DFT results

With transition-state theory on HSE06-D3(BJ)//r2SCAN+rVV10, we obtain for (cyclopentadienyl)tris(dimethylamido)hafnium adsorbed on a full inhibitor layer of pyrrole (bound by pyrrole + OH* → C4H4N* + H2O; 3.3 per nm²) on amorphous HfO2 with 6.7 OH per nm² (1.19 nm² cell) (remark: not checked against measurements; one patch of a glass that a learned potential made; with estimated vibrations) an Ea(molecular desorption, 250 °C) in the Arrhenius rate law of 1.00 eV, a base-10 logarithm of the rate constant for desorption of the intact molecule in s⁻¹ at 150 °C of 7.2, a base-10 logarithm of the rate constant for desorption of the intact molecule in s⁻¹ at 250 °C of 9.5 and a base-10 logarithm of the rate constant for desorption of the intact molecule in s⁻¹ at 350 °C of 11.0.

Calculations on HfCl4 adsorbed on a full inhibitor layer of bis(dimethylamino)dimethylsilane (bound by SiMe2(NMe2)2 → SiC4H12N* + C2H6N*; 1.1 per nm²) on bare TiN(100) (1.78 nm² cell) with transition-state theory on optB88-vdW//r2SCAN+rVV10 (remark: not checked against measurements; its electronic state is in doubt; with estimated vibrations) yield an Ea(molecular desorption, 250 °C) in the Arrhenius rate law of 2.67 eV, a base-10 logarithm of the rate constant for desorption of the intact molecule in s⁻¹ at 150 °C of -13.8, a base-10 logarithm of the rate constant for desorption of the intact molecule in s⁻¹ at 250 °C of -7.7 and a base-10 logarithm of the rate constant for desorption of the intact molecule in s⁻¹ at 350 °C of -3.6.

With transition-state theory on rev-vdW-DF2//r2SCAN+rVV10, we obtain for MoCl5 adsorbed on a full inhibitor layer of butanoic acid (bound by nPrCOOH → C4H7O* + O* + ½ H2; 4.0 per nm²), less one molecule per cell, on bare W(110) (1.48 nm² cell) (remark: not checked against measurements; with estimated vibrations) an Ea(molecular desorption, 400 °C) in the Arrhenius rate law of 2.65 eV, a base-10 logarithm of the rate constant for desorption of the intact molecule in s⁻¹ at 250 °C of -6.9, a base-10 logarithm of the rate constant for desorption of the intact molecule in s⁻¹ at 400 °C of -1.2 and a base-10 logarithm of the rate constant for desorption of the intact molecule in s⁻¹ at 550 °C of 2.4.

With transition-state theory on r2SCAN+rVV10, we obtain for MoO2Cl2 adsorbed on a full inhibitor layer of butanoic acid (bound by nPrCOOH + NH2* → C4H7O2* + NH3; 4.3 per nm²), less one molecule per cell, on amorphous Si3N4 with 4.3 NH2 and 4.3 NH per nm² (1.16 nm² cell) (remark: not checked against measurements; one patch of a glass that a learned potential made; the slab has a lower form; with estimated vibrations) an Ea(molecular desorption, 400 °C) in the Arrhenius rate law of 0.87 eV, a log10(A_des / s⁻¹) for molecular desorption at 400 °C of 17.8, a base-10 logarithm of the rate constant for desorption of the intact molecule in s⁻¹ at 250 °C of 9.4, a base-10 logarithm of the rate constant for desorption of the intact molecule in s⁻¹ at 400 °C of 11.3 and a base-10 logarithm of the rate constant for desorption of the intact molecule in s⁻¹ at 550 °C of 12.5.

Calculations on tetrakis(tert-butoxo)hafnium adsorbed on non-crystalline TiO₂ with 4.1 surface OH groups per square nanometer (slab cell with a surface area of 1.46 nm²) with transition-state theory on r2SCAN+rVV10 (remark: not checked against measurements; crowded by its periodic images; one patch of a glass that a learned potential made) yield an Ea(molecular desorption, 250 °C) in the Arrhenius rate law of 2.35 eV, a log10(A_des / s⁻¹) for molecular desorption at 250 °C of 21.9, a base-10 logarithm of the rate constant for desorption of the intact molecule in s⁻¹ at 150 °C of -6.1, a base-10 logarithm of the rate constant for desorption of the intact molecule in s⁻¹ at 250 °C of -0.7, a base-10 logarithm of the rate constant for desorption of the intact molecule in s⁻¹ at 350 °C of 2.9 and a base-10 logarithm of the rate constant for desorption of the intact molecule in s⁻¹ at 450 °C of 5.5.

Calculations on WCl5 adsorbed on non-crystalline SiO₂ with 4.1 surface OH groups per square nanometer (slab cell with a surface area of 1.45 nm²) with transition-state theory on HSE06-D3(BJ)//r2SCAN+rVV10 (remark: not checked against measurements; one patch of a glass that a learned potential made; the slab has a lower form) yield an Ea(molecular desorption, 250 °C) in the Arrhenius rate law of 1.13 eV, a base-10 logarithm of the rate constant for desorption of the intact molecule in s⁻¹ at 150 °C of 4.6, a base-10 logarithm of the rate constant for desorption of the intact molecule in s⁻¹ at 250 °C of 7.2, a base-10 logarithm of the rate constant for desorption of the intact molecule in s⁻¹ at 350 °C of 8.9 and a base-10 logarithm of the rate constant for desorption of the intact molecule in s⁻¹ at 450 °C of 10.1.

Calculations on bis(tert-butylimido)bis(dimethylamido)molybdenum adsorbed on bare Pt(111) (1.07 nm² cell) with transition-state theory on optB88-vdW//r2SCAN+rVV10 (remark: not checked against measurements; its electronic state is in doubt) yield an Ea(molecular desorption, 250 °C) in the Arrhenius rate law of 3.04 eV, a base-10 logarithm of the rate constant for desorption of the intact molecule in s⁻¹ at 150 °C of -11.9, a base-10 logarithm of the rate constant for desorption of the intact molecule in s⁻¹ at 250 °C of -5.0, a base-10 logarithm of the rate constant for desorption of the intact molecule in s⁻¹ at 350 °C of -0.3 and a base-10 logarithm of the rate constant for desorption of the intact molecule in s⁻¹ at 450 °C of 3.1.

Calculations on Mo(C6H6)2 adsorbed on amorphous Ta2O5 with 4.7 OH per nm² (1.27 nm² cell) with transition-state theory on rev-vdW-DF2//r2SCAN+rVV10 (remark: not checked against measurements; a structure isn't fully relaxed; one patch of a glass that a learned potential made; the slab has a lower form) yield an Ea(molecular desorption, 250 °C) in the Arrhenius rate law of 0.85 eV, a base-10 logarithm of the rate constant for desorption of the intact molecule in s⁻¹ at 150 °C of 6.7, a base-10 logarithm of the rate constant for desorption of the intact molecule in s⁻¹ at 250 °C of 8.7, a base-10 logarithm of the rate constant for desorption of the intact molecule in s⁻¹ at 350 °C of 10.0 and a base-10 logarithm of the rate constant for desorption of the intact molecule in s⁻¹ at 450 °C of 10.9.